Q: What does r2SCAN meta-GGA give for Sm₂RuGa₃ (space group P6₃/mmc)?
A: The volumetric mass density is 8.79 g/cm^3, the energy relative to competing phases is 6 meV atom⁻¹ and the DOS at EF is 0.30 per eV per atom.

Task: estimate the DFT (PBEsol) result for a (11-24)-oriented Sc₄TlAl surface (space group P-6m2).
Answer: surface energy 1.40 J m-2

Q: What does the study of adsorption in HSE06+D4 (starting from r²SCAN's structures) give for a (10-12)-oriented Mg₂VO₃ surface (space group P-3m1)?
A: The E_ads of H₂O (HSE06+D4) is -0.69 eV, the E_ads of NH₃ (HSE06+D4) is -0.84 eV and the HSE06+D4 adsorption energy difference (H₂O minus NH₃) is 0.15 eV.

Q: What does r2SCAN meta-GGA give for a (110)-oriented Heusler Fe₂CrAl surface?
A: The adsorption energy E_ads of O at the r2SCAN level is -1.49 eV, the adsorption energy E_ads of N at the r2SCAN level is -1.84 eV and the E_ads(N) − E_ads(O) (r2SCAN) is -0.351 eV.